First-principles data

hydroxyl-covered monoclinic ZrO₂(1̄11) with a bridging OH density of 4.5 × 10¹⁴ cm⁻², surface Zr atom (bonded to 6 O, and to O of the adsorbate; 1.6 Å below the adsorbate-free surface's top heavy atom) beside intact adsorbed butanal, adsorbate coverage of 0.75 per nm² by r2SCAN+rVV10 (remark: a bond of the surface opens) -> shortest Zr-O bond distance 2.09 Å, maximum bond distance r_max(Zr–O) 2.35 Å, surface–adsorbate Zr–O bond length 2.05 Å